Calculated properties

When Mn2FeO4 (spinel) is measured, the saturation moment per atom is 0.221 μB. Mn₂FeO₄ (space group Fd-3m, no. 227) was studied in r2SCAN meta-GGA, where its magnetic moment equals 0.57 μB/atom.
Ca2Ir2In (space group C2/c) was studied in r2SCAN meta-GGA, where its magnetic moment equals 0.00 μB/atom.
Within r2SCAN meta-GGA, TiTa₂Co₄RuB₂ (space group P4/mbm, no. 127) is found to have a magnetic moment of 0.39 μB/atom.
Within r2SCAN meta-GGA, NbRe₆B₃ (space group P6₃mc, no. 186) is found to have a magnetic moment of 0.00 μB/atom.
Within r2SCAN meta-GGA, Cs₃RhO₃ (space group P-1, no. 2) (remark: the magnetic order is undecided) is found to have a magnetic moment of 0.29 μB/atom.
Hf4N5I (space group P-3m1) was studied in DFT (PBE), where its magnetic moment equals 0.00 μB/atom.
Within r2SCAN meta-GGA, Na2C2O4(CO3) (space group P-1) is found to have a magnetic moment of 0.00 μB/atom.
Within r2SCANh, wurtz-kesterite Li₂ZnSnS₄ is found to have a magnetic moment of 0.00 μB/atom.
Within r2SCAN0, Be2Al2O5 (space group C2/m) is found to have a magnetic moment of 0.00 μB/atom.
Ba₂SrBN₃ (space group P4mm, no. 99) was studied in r2SCAN+rVV10, where its magnetic moment equals 0.00 μB/atom.
Within r2SCAN+D4, Bi₄Al₃I₁₃ (space group Cm, no. 8) is found to have a magnetic moment of 0.00 μB/atom.
Within DFT (PBE), Ta₄AlGe (space group F222, no. 22) is found to have a magnetic moment of 0.00 μB/atom.